Simulation summary

With HSE06-D3(BJ)//r2SCAN+rVV10, we obtain for a neutral N atom on Ge's site in clean Ge(001)-(2×1) surface (1.28 nm² surface cell) (remark: r2SCAN+rVV10 missed its lab check; includes a rearrangement of the surface) a segregation energy from the ninth atomic layer to the third atomic layer (between the dimer rows) (negative if favourable) of 0.00 eV.